Compound & Case & Theory & Remark & Lower limit of log10 of the uptake rate on TiN(100) over that on SiO2 (150 °C) & Lower limit of log10 of the uptake rate on TiN(100) over that on SiO2 (250 °C) & Lower limit of log10 of the uptake rate on TiN(100) over that on SiO2 (350 °C) & Upper limit of log10 of the uptake rate on TiN(100) over that on SiO2 (150 °C) & Upper limit of log10 of the uptake rate on TiN(100) over that on SiO2 (250 °C) & Upper limit of log10 of the uptake rate on TiN(100) over that on SiO2 (350 °C) \\
\hline
bare TiN(100) versus amorphous SiO2 with 4.1 OH per nm² & initial uptake of tricarbonyl(trimethylenemethane)ruthenium after the inhibitor methanethiol (100 Pa; a full layer wherever it stays), precursor at 10 Pa & transition-state theory on rev-vdW-DF2//r2SCAN+rVV10 (no better than guessing on published processes) & this method missed its lab check on sticking probabilities; first steps on ideal surfaces, not a film's selectivity; one patch of a glass that a learned potential made; the limits are for a further step that takes 1 s or no time; the reference surface relaxed to a lower form; the slab has a lower form; this approach missed its lab check on selectivity; uptake on TiN(100) is rough & -16.6 & -13.8 & -11.7 & -13.5 & -8.9 & -5.6 \\